{"compound": "AgAlSeS", "space_group": "Cc", "system": "(11-1) surface", "method": "r2SCAN+rVV10", "γ_surf [J m⁻²]": 0.61}